Computed values

formula & symmetry & theory & states at Fermi level with spin-orbit coupling [per eV per atom] \\
\hline
Rb3U2TiTe6 & C2/m & r²SCAN+rVV10 & 0.30 \\
Au4Zn3In & Pmma & r2SCAN & 0.22 \\